Simulation summary

compound & space group & case & method & remark & result \\
\hline
amorphous In-Ga-Zn oxide (In:Ga:Zn = 3:1:1) & - & O atom (bonded to 2 In and 2 Zn at 2.00 to 2.30 Å), defect-free, quenched sample 2 & LAK on r2SCAN geometries & such values missed their lab check; a learned potential made the glass; the sign means little, as η is near 1 & ¹⁷O quadrupolar coupling constant C_Q 1.93 MHz \\
gas-phase dissociation AlHPh⁺ → AlH + Ph⁺ & - & - & ωB97M-V//ωB97X-D3(BJ) & not checked against measurements & ΔE of dissociation at 0 K 4.03 eV \\
missing O atom near the interface of amorphous Al$_{2}$O$_{3}$ with amorphous In$_{3}$GaZn$_{2}$O$_{8}$ & - & 6.7 Å into the amorphous In3GaZn2O8 from interface 2, total charge 0, reaction: the O vacancy + H2 → 2 H on its cations & HSE06 hybrid DFT & one path at one site in one model; an end point may not be fully relaxed; may include a change elsewhere in the stack; the path dips below its end; not checked against measurements & final-state energy relative to the isolated neutral site and gas-phase H$_{2}$ 1.74 eV \\
a-SiO$_{2}$ surface at a coverage of 4.1 OH/nm² & - & band of the Si-H stretch of SiH2 bonded to I and O (2 modes per cell) at the reacting site after the step O-H* + SiH2I2 → O-SiH2I* + HI, supercell cross-section 1.5 nm² & DFT (PBEsol) & not checked against measurements; one small patch, and a learned potential made the glass; the product may have lower forms & I$_{IR}$ per cell (E ⊥ surface) 32 km/mol \\
electron-impact cracking of SiHClBr$_{2}$ gas to SiHClBr⁺ + Br + 2e⁻ & - & - & CCSD(T)//ωB97X-D3(BJ) & not checked against measurements & thermochemical threshold at 0 K 11.60 eV \\
diamond cubic Si & - & Cr$_\text{i}$ center, charge +1, spin 5/2, about Td symmetry, nucleus: Si with 4 Si at 2.35 to 2.36 Å, 4.53 Å from the atom with the most spin, mean of 12 alike & r2SCAN on HSE06 geometries & the isotropic part lacks core polarization & Fermi-contact hyperfine coupling a for silicon-29 -2.73 MHz; ²⁹Si dipolar hyperfine coupling T (A∥ = a$_{iso}$ + 2T) -0.18 MHz \\
a free-standing (110) film of 8 cation layers cut from cubic (fluorite, Fm-3m) CeO2 & - & bare & r2SCAN+rVV10 & not checked against measurements; the k-mesh can miss a band edge & bulk-referenced electron affinity (average of the two surfaces) 3.32 eV \\
gas-phase ion-pair formation e⁻ + SnPhCl3 → SnCl3⁻ + Ph⁺ + e⁻ & - & - & ωB97M-V//ωB97X-D3(BJ) & not checked against measurements & thermochemical threshold at 0 K 7.28 eV \\
low-density amorphous structure of InGaZnO$_{4}$ at 5.24 grams per cubic centimetre & - & Ga atom (bonded to 4 O; 3.41 Å from the defect) at interstitial H (charge +1; as a hydroxyl; nearest metals Ga at 2.4 Å, Zn at 2.5 Å, Ga at 2.7 Å, Ga at 3.4 Å and Zn at 3.5 Å) & LAK on r2SCAN geometries & such values missed their lab check; a learned potential made the glass & C_Q (e²qQ/h) of ⁷¹Ga 15.2 MHz \\
gas-phase reaction BMe → B + Me & - & - & a collision-limit estimate on PBE0-D3(BJ) & not checked against measurements & log10 of an upper bound on the high-pressure rate constant in s⁻¹ at 200 °C -25.8; log10 of an upper bound on the high-pressure rate constant in s⁻¹ at 300 °C -18.4; log10 of an upper bound on the high-pressure rate constant in s⁻¹ at 400 °C -13.2 \\
single Sn atom on freestanding 1H-NbS$_{2}$ monolayer with one S vacancy in the top S layer & - & - & rev-vdW-DF2 & not checked against measurements & E$_{b}$(top→bottom) through the sheet, referenced to the landing site 4.15 eV; bottom-to-top penetration barrier (E$_{b}$) from the as-landed adsorbed state 4.07 eV \\
the reaction Ni(acac)2* → Ni(acac)* + acac* on Ni/Si-terminated NiSi(111) & - & acac: acetylacetonate & harmonic transition-state theory on rev-vdW-DF2 & this method missed its lab check on barriers; DFT didn't follow the whole path & base-10 logarithm of the per-site reverse rate constant in s⁻¹ at 300 °C and unit coverages -10.7; base-10 logarithm of the reactive sticking coefficient at 300 °C 0.0 \\
monoclinic ZrO$_{2}$ & P2$_{1}$/c & nearest-neighbor V$_\text{O}$–H$_\text{i}$ pair, charge -1, at a 4-fold site of O, C1 symmetry, local vibrational mode: the highest of 2 & r2SCAN meta-GGA & the structure may be metastable in r2SCAN & H→D isotope shift of the defect's harmonic vibrational frequency -414.3 cm-1; ν(H)/ν(D) (harmonic, H → D at the defect) 1.401 \\
the gas-phase dissociative ionization e⁻ + W(OMe)2 → W(OMe)⁺ + OCH3 + 2 e⁻ & - & - & r2SCAN-D4//ωB97X-D3(BJ) & not checked against measurements; a ground state's spin is unsure & thermochemical threshold at 0 K 11.69 eV \\
an isolated pair of neutral O and Mo atoms & - & lowest electronic state found, head-on collision, by centre-of-mass energy & scalar-relativistic MP2 & not checked against measurements & minimum internuclear distance at a collision energy of 1 eV 1.287 Å; minimum internuclear distance at a collision energy of 3 eV 1.252 Å; minimum internuclear distance at a collision energy of 10 eV 1.162 Å; minimum internuclear distance at a collision energy of 30 eV 1.020 Å; minimum internuclear distance at a collision energy of 100 eV 0.826 Å; minimum internuclear distance at a collision energy of 300 eV 0.643 Å \\
the gas-phase ion-pair formation e⁻ + Rh(Me-amd)(C2H4)2 → Rh(C2H4)2⁺ + Me-amd⁻ + e⁻ & - & Me-amd: N,N'-dimethylacetamidinato & ωB97M-V//ωB97X-D3(BJ) & not checked against measurements; a ground state's spin is unsure & thermochemical threshold at 0 K 8.42 eV \\
second intermediate in the aqueous cleavage of the Si-N bond of Si(OSiH3)2(NH2)-NHSiH3 (a cluster model of silicon oxynitride) by HF2⁻ & - & 3 further explicit waters, etchant at 1 mol/L, associative path; at this point: adduct & B3LYP-D4/C-PCM & - & Si–N distance to the leaving group 1.799 Å \\
*CNH → *CN + *H on the Al/Rh-terminated RhAl(110) facet & - & - & optB88-vdW//rev-vdW-DF2 & the same calculation in rev-vdW-DF2 missed its lab check & E$_{a}$ from the adsorbed reactant 0.98 eV \\
S⁺ formation from ZnS⁺ by Zn loss in the gas phase & - & - & ωB97M-V//ωB97X-D3(BJ) & not checked against measurements & ΔE of dissociation at 0 K 3.19 eV \\
single Hf adatom on suspended graphene containing a H-passivated divacancy, one H on each of its 4 edge atoms & - & - & rev-vdW-DF2 on r2SCAN+rVV10 geometries & not checked against measurements; leaving the opening costs more & trans-sheet penetration energy barrier measured from the as-landed position 1.21 eV \\
two-atom system of uncharged K and Ge in free space & - & lowest state found, referenced to the free atoms & scalar-relativistic CCSD(T) & not checked against measurements & interatomic potential energy U(r) at r = 1.8 Å 5.524 eV; interatomic potential energy U(r) at r = 2 Å 2.772 eV; interatomic potential energy U(r) at r = 2.2 Å 0.913 eV; interatomic potential energy U(r) at r = 2.4 Å -0.320 eV; interatomic potential energy U(r) at r = 2.6 Å -0.994 eV \\
5-layer stack of WSe2 in AbA BcB CaC BcB CaC stacking & - & site letters run upward through the stack, cations lowercase and anions uppercase & optB86b-vdW & not checked against measurements & vertical distance between the adjacent surface atomic planes of layers 1 and 2, counted from the bottom 3.196 Å; vertical distance between the adjacent surface atomic planes of layers 2 and 3, counted from the bottom 3.196 Å; vertical distance between the adjacent surface atomic planes of layers 3 and 4, counted from the bottom 3.198 Å; vertical distance between the adjacent surface atomic planes of layers 4 and 5, counted from the bottom 3.199 Å \\
a-Ga-Zn-O (Ga:Zn = 1:1) containing an O_i defect & - & peroxo site (q = 0 geometry), O(1)–Zn 1.96/1.98 Å, O(2)–Ga 1.91 Å, O(2)–Zn 2.17 Å & HISS & a learned potential made the glass; not checked against measurements, and a related check on crystals missed; a single hole may be bound too weakly; one site in one model & transition level ε(-1/0) measured down from the CBM 1.26 eV; transition level ε(-2/-1) measured down from the CBM 2.08 eV; transition level ε(-1/0) measured from the VBM 2.83 eV; transition level ε(-2/-1) measured from the VBM 2.01 eV \\
bare W(110) versus methylated amorphous SiO$_{2}$ (a model of SiOCH), with 2.8 Si-CH$_{3}$ and 1.4 OH per nm² & - & initial uptake of bis(ethylcyclopentadienyl)ruthenium after the inhibitor 3-hexyne (100 Pa; a layer with a one-molecule gap in each cell wherever it stays), precursor partial pressure 10 Pa & transition-state theory on optB88-vdW//r2SCAN+rVV10 (no better than guessing on published processes) & r2SCAN+rVV10 missed its lab check on sticking probabilities; first steps on ideal surfaces, not a film's selectivity; one patch of a glass that a learned potential made; the limits are for a further step that takes 1 s or no time; the slab may have a lower form; this approach missed its lab check on selectivity; uptake on SiOCH may be too high; uptake on W(110) may be too low & lower limit of log_10[R$_{uptake}$(W(110))/R$_{uptake}$(SiOCH)] at 150 °C 10.3; upper limit of log10(R_W(110)/R_SiOCH) for uptake at 150 °C 14.0 \\
MoO$_{2}$I$_{2}$* dissociation to MoOI$_{2}$* + O* on B/Mo(110) with 23.2 B atoms/nm² & - & cell cross-section 1.12 nm^2 & harmonic transition-state theory on r2SCAN+rVV10//rev-vdW-DF2 & the same calculation in rev-vdW-DF2 missed its lab check on clean surfaces' barriers; the path may rise further; only an estimate, as no saddle converged; may be too fast, as any rise to the separated fragments isn't counted & decadic logarithm of the forward rate coefficient in s⁻¹ at 200 °C 9.7; decadic logarithm of the forward rate coefficient in s⁻¹ at 300 °C 10.1; decadic logarithm of the forward rate coefficient in s⁻¹ at 400 °C 10.4; base-10 logarithm of the reactive sticking coefficient at 300 °C 0.0 \\
the reaction RhCl3* + AlH2* → AlH2Cl* + RhCl2* on Rh(111) & - & - & optB88-vdW//rev-vdW-DF2 & the same calculation in rev-vdW-DF2 missed its lab check; a bond is so stretched that an adsorbate may be little more than its pieces; only an estimate, as no saddle converged & E$_{a}$ relative to separately adsorbed reactants 0.08 eV \\
Mo$_{5}$Si$_{3}$(110) slab with Si termination and an adsorbed layer of Si atoms & - & cell cross-section 1.01 nm^2 & rev-vdW-DF2 & lies above a mixture of thinner and denser layers in rev-vdW-DF2 & Φ at 9.9 adsorbates per nm² 4.85 eV; average QTAIM (Bader) charge per adsorbate at 9.9 nm⁻² -0.01 e \\
bare RuAl (110) substrate & - & surface Ru atom (bonded to H, 6 Al and 4 Ru, and to C of the adsorbate; 0.2 Å above the adsorbate-free surface's top heavy atom; one of 2 alike) beside intact adsorbed (benzene)(1,3-cyclohexadiene)ruthenium, coverage 1.00 × 10¹⁴ cm⁻² & r2SCAN ΔSCF on r2SCAN+rVV10 geometries & its lab check passed, but had no case like this; partly dissociated, with a bond stretched by over 18%; at best metastable, as a reacted form is lower & XPS chemical shift of Ru 3d5/2 from the substrate component 0.27 eV; initial-state term of ΔE$_{B}$(Ru 3d5/2) relative to the substrate line 0.34 eV; screening component of the substrate-referenced ruthenium 3d5/2 binding-energy shift -0.07 eV \\
GaSb & F$\bar{4}$3m & antiphase boundary on (110), in-plane biaxial strain of −2% (negative = compressive), periodic array with 30 Å spacing & r2SCAN meta-GGA & not checked against measurements & calculated bandgap narrowing 0.081 eV; valence band maximum relative to that of the perfect crystal 0.014 eV; E$_{CBM}$ − E$_{CBM}$(perfect crystal) -0.067 eV \\
anatase TiO$_{2}$ & - & As$_\text{O}$ center, Δμ$_{i}$ = 0 for all elements, relative to the elemental phases & rev-vdW-DF2 with HSE06 band edges & not checked against measurements & energy of defect formation with the Fermi level at the gap centre 0.36 eV; ground-state defect charge for E$_{F}$ − E$_{V}$ = E$_{g}$/2 5 e \\
one added water molecule (whole or as two hydroxyls) in amorphous In-Ga-Zn oxide (In:Ga:Zn = 2:1:2) & - & at a site beside a void where it rests at charge 0 as two hydroxyls, with O bonded to In at 2.19 Å, Zn at 2.24 Å, In at 2.28 Å, and O bonded to Zn at 2.07 Å, Zn at 2.15 Å, In at 2.23 Å & DD-PBE0 & a learned potential made the glass; not checked against measurements, and a related check on crystals missed; one site in one model & energy difference ΔE (two hydroxyls minus intact molecule) -0.07 eV \\
monoclinic HfO2 & P21/c & interstitial Ru, charge +2, spin 1, about Ci symmetry, nucleus: Hf with 7 O at 2.05 to 2.24 Å and 1 Ru at 2.56 Å, 2.56 Å from the atom with the most spin, mean of 2 alike & HSE06 hybrid DFT & the ground state is unsure & Voronoi atomic spin population ρ -0.010 electrons; atomic d spin population ρ$_{d}$ (PAW sphere) -0.010 electrons \\